DFT results

Within hybrid DFT (HSE06), orthorhombic LiSiB (space group Pnma) is found to have a heat of formation of -0.1 eV/atom. Mg(OH)2 (space group Pna21) was studied in r2SCAN+rVV10, where its heat of formation equals -1.9 eV/atom. Measurements on Mg(OH)2 (P-3m1) find a formation enthalpy of -924.2 kJ/mol, or -1.916 eV/atom (298 K, crystalline). Within DFT (r2SCAN), trigonal U2O2Te (space group P-3m1) is found to have a heat of formation of -2.7 eV/atom. Within r2SCAN+rVV10, trigonal ThGeI6 (space group P-31c) is found to have a heat of formation of -0.9 eV/atom. rhombohedral TaLu3O7 (space group R3m) was studied in r2SCANh, where its heat of formation equals -3.5 eV/atom. Within r2SCAN+rVV10, Ge3As2Te3 (space group Cm) is found to have a heat of formation of 0.0 eV/atom. tetragonal FeLaSiH (space group P4/nmm) was studied in DFT (r2SCAN), where its heat of formation equals -0.6 eV/atom. hexagonal HgKP (space group P-6m2) was studied in HSEsol, where its heat of formation equals -0.3 eV/atom.